Crystal & Symmetry & System & Method & Result \\
\hline
HfZrSi2O8 & P2 & - & DFT-LDA & CBM effective mass 0.94 m₀ \\
CaHfRu4Ge4 & C2/m & sheared by +1.2% between the [001] and [010] axes & MS2 & N(E) within ~0.2 eV of E_F 0.490 states/eV per atom \\
Hg3Zn3STe5 & P3m1 & - & Stillinger-Weber (force field) & K_0 48 GPa \\
NaScF4 & R-3m & - & DFT (PBE) & K_0 61 GPa \\